interstitial H near the interface of amorphous Al2O3 on β-Ga2O3(-201), 0.0 Å into the β-Ga2O3 from interface 2, bonded to 1 O at charge +1, bonded to 1 Ga at charge -1; HISS (remark: one site in one model; its depth differs with its charge; the same calculation in HSE06 missed its lab check); charge transition level (CTL) +1/-1 with the β-Ga2O3 VBM set to zero: 4.72 eV